ordered Si1.5Ge1.5N4 in R-3m, #166 by PBE0 (remark: doubtful: it includes the strain energy of another functional's geometry) -> energy of mixing from Ge3N4 and Si3N4 in the Fd-3m structure 81.36 meV/atom
SiGe2N4 in Fd-3m by DFT-PBEsol (remark: doubtful) -> energy of mixing from Ge3N4 and Si3N4 in the Fd-3m structure 82.85 meV/atom